Compound, Symmetry, Case, Method, Remark, E_vac − E_CBM [eV], measured
pyrochlore-type indium disilicate(110) surface, -, "outermost layer half a plane of InSi, subsurface 2 O, from the bulk band edges", HSE06 hybrid DFT, -, 3.39, -
Pb5ZrTi4O15, Cmm2, "(130) surface, ending in O over TiO, from the bulk band edges", HSE06 hybrid DFT, -, 2.70, -
AlNiY2O6(010) surface, "P21/c, No. 14", "outermost layer O, subsurface O and Y, from the bulk band edges", r2SCAN+U, -, 5.52, -
fergusonite holmium niobate(110) surface, -, "outermost layer HoO, subsurface O, from the bulk band edges", HSE06 hybrid DFT, 4f levels left out, 1.19, -
ZnBaTe2O7(010) surface, "Ama2, No. 40", "outermost layer Ba, subsurface 2 O, from the bulk band edges", HSE06 hybrid DFT, -, 2.32, -
TaCoSr2O6(100) surface, "Fm-3m, No. 225", "outermost layer Sr2O2, subsurface CoTaO4, from the bulk band edges", HSE06 hybrid DFT, -, 0.91, -
6H-zinc sulfide(11-20) surface, -, "outermost layer ZnS, subsurface ZnS, from the bulk band edges", r2SCAN meta-GGA, -, 3.60, "ZnS (cubic, F-43m): electron affinity = 3.9 eV (298 K)"
Ir3Si5, P21/c, "(010) surface, ending in Si over half a plane of Ir2Si2 and 2 Ir, from the bulk band edges", r2SCAN meta-GGA, -, 4.02, -
CsBrF(101) surface, "I4/mmm, No. 139", "outermost layer Cs, subsurface F, from the bulk band edges", r2SCAN+rVV10, -, 2.75, -
CuCa2F8(110) surface, "C2/m, No. 12", "outermost layer F, subsurface Ca, from the bulk band edges", HSE06 hybrid DFT, "The electron affinity lies outside the usual range, so it may be wrong", 7.34, -
InHg2AgS4(110) surface, "I-42m, No. 121", "outermost layer AgInS2, subsurface Hg2S2, from the bulk band edges", HSE06 hybrid DFT, -, 5.16, -
Bi2(SO4)3 (bismuth sulfate), "R-3, No. 148", "(0001) surface plane, outermost layer Bi, subsurface 3 O, from the bulk band edges", HSE06 hybrid DFT, -, 2.36, -
V3SrO7(110) surface, "Pnma, No. 62", "outermost layer O, subsurface V, from the bulk band edges", r2SCAN+U, -, 3.26, -
NH4CoPO4·H2O(010) surface, "Pmn21, No. 31", "outermost layer 2 H, subsurface N, 2 H and O, from the bulk band edges", r2SCAN+U+rVV10, -, -0.03, -
CaSnF6, Fm-3m, "(110) surface, ending in 2 F over CaSnF2, from the bulk band edges", r2SCAN meta-GGA, -, 3.76, -
NbFeF6(-111) surface, "P-1, No. 2", "outermost layer F, subsurface 2 F, from the bulk band edges", HSE06 hybrid DFT, -, 4.09, -
Dion–Jacobson Nb2BiCsO7(210) surface, -, "outermost layer O, subsurface O, O, Nb and CsBiO, from the bulk band edges", HSE06 hybrid DFT, -, 3.83, -
Ga2GeS(001) surface, "I-42d, No. 122", "outermost layer half a plane of Ga, subsurface GeS, from the bulk band edges", HSE06 hybrid DFT, -, 3.52, -
HfBaSi3O9(11-20) surface, "P-6c2, No. 188", "outermost layer half a plane of Si2O4, subsurface O, from the bulk band edges", r2SCAN meta-GGA, -, 2.53, -
Y13Gd3O24(110) surface, "C2, No. 5", "outermost layer YO3, subsurface 2 Y, from the bulk band edges", r2SCAN meta-GGA, -, 0.56, -
GaInCu2Se4(101) surface, "I-4, No. 82", "outermost layer Cu, subsurface Se, from the bulk band edges", r2SCAN meta-GGA, -, 4.73, -
Mo2K3Br9(10-11) surface, "P63/m, No. 176", "outermost layer Br, subsurface K, from the bulk band edges", r2SCAN+U+rVV10, -, 3.24, -
MgB2S4O16(001) surface, "C2/c, No. 15", "outermost layer O, subsurface SO, from the bulk band edges", r2SCAN meta-GGA, -, 2.47, -
SnWO4 (tin tungstate), "Pnna, No. 52", "(010) surface plane, outermost layer half a plane of Sn, subsurface O, from the bulk band edges", HSE06 hybrid DFT, -, 3.36, -